Compound & Space group & Case & Method & Remark & Result & measured \\
\hline
monoclinic HfSbTe & C2/m & temperature: 300 & HSE06 & without scattering by electrons, k-mesh untested; metallic, and in good metals electrons carry most of the heat; the lattice part leaves out scattering by electrons, so may be too high & κ_L along the highest-κ_L direction (BTE, HSE06, 300 K) 10.04 W/(m·K); κ_L,avg (300 K, isotopically pure, BTE, HSE06) 9.42 W/(m·K); phonon thermal conductivity along a at 300 K from the BTE with HSE06 force constants 7.85 W/(m·K); HSE06-BTE κ_l ∥ b at 300 K 9.41 W/(m·K); c-axis κ_l at T = 300 K obtained by solving the BTE at the HSE06 level 9.14 W/(m·K) & - \\
monoclinic Ca2NdNbO6 & Pc & temperature: 300 & HSE06 & - & κ_L along the highest-κ_L direction (BTE, HSE06, 300 K) 1.61 W/(m·K); κ_L,avg (300 K, isotopically pure, BTE, HSE06) 1.52 W/(m·K); relative weight of the four-phonon channel in the scattering of phonons that carry heat, from HSE06-based Boltzmann transport at 300 K 23.0 %; MFP below which phonons contribute 50% of κ_lat at 300 K (HSE06, BTE) 12.3 nm; phonon thermal conductivity along a at 300 K from the BTE with HSE06 force constants 1.51 W/(m·K); HSE06-BTE κ_l ∥ b at 300 K 1.46 W/(m·K) & - \\
tetragonal ZnGa2GeN4 & I-42m & - & HSE06 & - & κ_L along the highest-κ_L direction (BTE, HSE06, 300 K) 89.94 W/(m·K) & - \\
β-Cu2V2O7 & - & temperature: 300 & HSE06 & without scattering by spins & κ_L along the highest-κ_L direction (BTE, HSE06, 300 K) 2.80 W/(m·K); κ_L,avg (300 K, isotopically pure, BTE, HSE06) 2.05 W/(m·K); phonon thermal conductivity along a at 300 K from the BTE with HSE06 force constants 1.49 W/(m·K); HSE06-BTE κ_l ∥ b at 300 K 2.27 W/(m·K); c-axis κ_l at T = 300 K obtained by solving the BTE at the HSE06 level 2.76 W/(m·K) & - \\
tetragonal MgBeSe2 & I-42d & - & HSE06 & - & κ_L along the highest-κ_L direction (BTE, HSE06, 300 K) 20.04 W/(m·K) & - \\
ZrTiO4 & P21212 & - & HSE06 & - & κ_L along the highest-κ_L direction (BTE, HSE06, 300 K) 4.26 W/(m·K) & - \\
monoclinic MgSb2Se4 & C2/m & temperature: 300 & HSE06+D3 & - & κ_L along the highest-κ_L direction (BTE, HSE06, 300 K) 3.28 W/(m·K); κ_L,avg (300 K, isotopically pure, BTE, HSE06) 1.90 W/(m·K); relative weight of the four-phonon channel in the scattering of phonons that carry heat, from HSE06-based Boltzmann transport at 300 K 5.8 %; MFP below which phonons contribute 50% of κ_lat at 300 K (HSE06, BTE) 16.2 nm; phonon thermal conductivity along a at 300 K from the BTE with HSE06 force constants 1.56 W/(m·K); HSE06-BTE κ_l ∥ b at 300 K 3.28 W/(m·K) & - \\
monoclinic Dy2MgTiO6 & P21/c & temperature: 300 & HSE06 & - & κ_L along the highest-κ_L direction (BTE, HSE06, 300 K) 5.03 W/(m·K); κ_L,avg (300 K, isotopically pure, BTE, HSE06) 4.77 W/(m·K); relative weight of the four-phonon channel in the scattering of phonons that carry heat, from HSE06-based Boltzmann transport at 300 K 10.7 %; MFP below which phonons contribute 50% of κ_lat at 300 K (HSE06, BTE) 59.1 nm; phonon thermal conductivity along a at 300 K from the BTE with HSE06 force constants 5.01 W/(m·K); HSE06-BTE κ_l ∥ b at 300 K 4.70 W/(m·K) & - \\
Cu2CdSnTe2S2 & C2 & temperature: 300 & HSE06 & - & κ_L along the highest-κ_L direction (BTE, HSE06, 300 K) 4.09 W/(m·K); κ_L,avg (300 K, isotopically pure, BTE, HSE06) 3.98 W/(m·K); relative weight of the four-phonon channel in the scattering of phonons that carry heat, from HSE06-based Boltzmann transport at 300 K 16.2 %; MFP below which phonons contribute 50% of κ_lat at 300 K (HSE06, BTE) 122.1 nm; phonon thermal conductivity along a at 300 K from the BTE with HSE06 force constants 3.95 W/(m·K); HSE06-BTE κ_l ∥ b at 300 K 4.09 W/(m·K) & - \\
stannite CuZn2GaSe4 & I-42m & temperature: 300 & HSE06 & - & κ_L along the highest-κ_L direction (BTE, HSE06, 300 K) 9.21 W/(m·K); κ_L,avg (300 K, isotopically pure, BTE, HSE06) 8.64 W/(m·K); relative weight of the four-phonon channel in the scattering of phonons that carry heat, from HSE06-based Boltzmann transport at 300 K 13.0 %; MFP below which phonons contribute 50% of κ_lat at 300 K (HSE06, BTE) 134.3 nm; phonon thermal conductivity along a at 300 K from the BTE with HSE06 force constants 8.16 W/(m·K); HSE06-BTE κ_l ∥ b at 300 K 8.16 W/(m·K) & - \\
orthorhombic Ni3(AsO4)2 & - & temperature: 300 & HSE06 & without scattering by spins & κ_L along the highest-κ_L direction (BTE, HSE06, 300 K) 14.63 W/(m·K); κ_L,avg (300 K, isotopically pure, BTE, HSE06) 12.85 W/(m·K); phonon thermal conductivity along a at 300 K from the BTE with HSE06 force constants 12.62 W/(m·K); HSE06-BTE κ_l ∥ b at 300 K 10.96 W/(m·K); c-axis κ_l at T = 300 K obtained by solving the BTE at the HSE06 level 14.63 W/(m·K) & - \\
wurtzite AlN & P63mc & - & HSE06 & - & κ_L along the highest-κ_L direction (BTE, HSE06, 300 K) 343.39 W/(m·K) & - \\
NaTa3O8 & P21/c & temperature: 300 & HSE06 & - & κ_L along the highest-κ_L direction (BTE, HSE06, 300 K) 4.67 W/(m·K); κ_L,avg (300 K, isotopically pure, BTE, HSE06) 3.38 W/(m·K); relative weight of the four-phonon channel in the scattering of phonons that carry heat, from HSE06-based Boltzmann transport at 300 K 4.6 %; MFP below which phonons contribute 50% of κ_lat at 300 K (HSE06, BTE) 31.9 nm; phonon thermal conductivity along a at 300 K from the BTE with HSE06 force constants 2.94 W/(m·K); HSE06-BTE κ_l ∥ b at 300 K 4.67 W/(m·K) & - \\
double perovskite Ba2ScNbO6 & - & - & HSE06 & - & κ_L along the highest-κ_L direction (BTE, HSE06, 300 K) 6.60 W/(m·K) & - \\
double perovskite Ba2MnWO6 & - & temperature: 300 & HSE06 & without scattering by spins & κ_L along the highest-κ_L direction (BTE, HSE06, 300 K) 3.79 W/(m·K); κ_L,avg (300 K, isotopically pure, BTE, HSE06) 3.80 W/(m·K); phonon thermal conductivity along a at 300 K from the BTE with HSE06 force constants 3.79 W/(m·K); HSE06-BTE κ_l ∥ b at 300 K 3.79 W/(m·K); c-axis κ_l at T = 300 K obtained by solving the BTE at the HSE06 level 3.79 W/(m·K) & - \\
CdGeP2 chalcopyrite & - & temperature: 300 & HSE06 & - & κ_L along the highest-κ_L direction (BTE, HSE06, 300 K) 15.55 W/(m·K); κ_L,avg (300 K, isotopically pure, BTE, HSE06) 16.08 W/(m·K); relative weight of the four-phonon channel in the scattering of phonons that carry heat, from HSE06-based Boltzmann transport at 300 K 11.0 %; MFP below which phonons contribute 50% of κ_lat at 300 K (HSE06, BTE) 395.8 nm; phonon thermal conductivity along a at 300 K from the BTE with HSE06 force constants 15.50 W/(m·K); HSE06-BTE κ_l ∥ b at 300 K 15.50 W/(m·K) & thermal conductivity 11 W/(m K) (chalcopyrite, 300 K) \\